La2NiGa3 (P6/mmm), (20-21) surface, no spin
functional: r²SCAN
electron work function: 3.57 eV

(001)-oriented Sc2TiSb2S8 surface (No. 12)
functional: r²SCAN+rVV10
γ_surf: 0.18 J/m²

Zn3TeO6 (R3)
functional: r²SCAN
modulus of rigidity: 53 GPa
Young modulus: 143 GPa

YRh2Pt5Al4 (I4/mmm)
functional: r²SCAN
E_f: -1.14 eV atom⁻¹